Simulation summary

[DFT-PBEsol] TiTaNbAl5 (space group P4/mmm) (remark: without LO-TO splitting): ω_max(Γ) = 332 cm^-1
[MACE-MPA-0 (machine-learned potential)] Y2OsAgC (space group P4/mmm): volume = 20 Å^3/atom
[hybrid DFT (HSE06)] Ga3 Rh2 Ru1 (space group P4/mmm, #123): calculated VBM–CBM gap = 0.0 eV
[DFT-PBEsol] Br2 H4 Mg1 O2 (space group C2/m, #12), with the lattice vectors of MgH4O2I2 (remark: without LO-TO splitting): ω_max(Γ) = 3508 cm^-1
[optB86b-vdW] C8 Lu1 (space group P6/mmm, #191): calculated VBM–CBM gap = 0.0 eV
[DFT-PBEsol] epsilon1-Cu3Ge (space group Pmmn), +1.5% biaxial strain in the (001) plane: volume = 12 Å^3/atom
[SCAN+rVV10] Li2BaP2 (space group I4/mmm): E_form = -1.0 eV atom⁻¹
[DFT-PBEsol] Ta2 W3 Zr1 (space group P4/mmm, #123), with the lattice vectors of ZrTa2Nb3: product of resistivity and electron mean free path along the c direction = 14.39 10⁻¹⁶ Ω m²